Simulation summary

crystal & space group & functional & result \\
\hline
MgAs2 & C2/m & r²SCAN & crystallographic density Dx 4.63 g cm⁻³; E_hull (compound itself excluded from the hull) 366 meV/atom; energy of cohesion 2.59 eV atom⁻¹; total density of states (TDOS) at EF 0.28 per eV per atom \\
roterbärite (BiCuPdSe3) & - & r²SCAN & crystallographic density Dx 7.37 g cm⁻³; E_hull (compound itself excluded from the hull) -19 meV/atom; energy of cohesion 3.35 eV atom⁻¹ \\
CuP2O6 (copper(II) metaphosphate) & C2/c, #15 & r²SCAN & crystallographic density Dx 3.61 g cm⁻³; E_hull (compound itself excluded from the hull) 14 meV/atom; energy of cohesion 5.04 eV atom⁻¹ \\
Na2ZrTe3 & C2/m, #12 & r²SCAN & crystallographic density Dx 4.78 g cm⁻³; E_hull (compound itself excluded from the hull) -46 meV/atom; energy of cohesion 3.58 eV atom⁻¹ \\
SmPdGe & Pnma & r²SCAN & crystallographic density Dx 8.99 g cm⁻³; E_hull (compound itself excluded from the hull) 28 meV/atom; total density of states (TDOS) at EF 0.55 per eV per atom \\
ordered Mg0.25Zn0.75O & Cm, #8 & r2SCAN+rVV10 & crystallographic density Dx 5.04 g cm⁻³; E_hull (compound itself excluded from the hull) 31 meV/atom; energy of cohesion 4.26 eV atom⁻¹ \\
Co24Pt5 & I-43m, #217 & GGA-PBEsol & crystallographic density Dx 12.09 g cm⁻³; E_hull (compound itself excluded from the hull) 46 meV/atom; total density of states (TDOS) at EF 1.04 per eV per atom \\
Tb3Ir3Ga8 & Immm, #71 & r²SCAN & crystallographic density Dx 10.65 g cm⁻³; E_hull (compound itself excluded from the hull) 59 meV/atom; total density of states (TDOS) at EF 0.44 per eV per atom \\
Cd2GeSe4 & I-42m & r2SCAN+rVV10 & crystallographic density Dx 5.21 g cm⁻³; E_hull (compound itself excluded from the hull) 10 meV/atom; energy of cohesion 3.05 eV atom⁻¹ \\
V3Zn & Cmmm, #65 & r²SCAN & crystallographic density Dx 6.77 g cm⁻³; E_hull (compound itself excluded from the hull) 8 meV/atom; total density of states (TDOS) at EF 0.88 per eV per atom \\
Ca2HfO4 & P42/ncm & r²SCAN & crystallographic density Dx 5.51 g cm⁻³; E_hull (compound itself excluded from the hull) 69 meV/atom; energy of cohesion 6.59 eV atom⁻¹ \\
CuZn3InS5 & P1, #1 & r²SCAN & crystallographic density Dx 4.39 g cm⁻³; E_hull (compound itself excluded from the hull) 11 meV/atom; energy of cohesion 3.37 eV atom⁻¹ \\